Simulation summary

| Formula | Space group | Case | Theory | Remark | Result |
|---|---|---|---|---|---|
| alpha-Al2O3 | R-3c | F on O's site next to Y on Al's site, charge 0, spin 1/2, about C1 symmetry, nucleus: Al with 5 O at 1.78 to 2.11 Å, 2.73 Å from the atom with the most spin | PBEsol on HSE06 geometries | this charge is never the stable one | ²⁷Al CQ -11.4 MHz; net unpaired spin inside the atomic Voronoi polyhedron 0.277 electrons |
| wurtzite AlN | P63mc | Os on Al's site, charge 0, spin 1/2, about Cs symmetry, nucleus: Al with 4 N at 1.89 to 1.92 Å, 3.3 Å from the atom with the most spin, mean of 2 alike | HSE06 | - | ²⁷Al CQ 3.35 MHz; nuclear quadrupole coupling asymmetry η 0.33; net unpaired spin inside the atomic Voronoi polyhedron 0.002 electrons; p-orbital spin population in the atom's PAW sphere 0.001 electrons |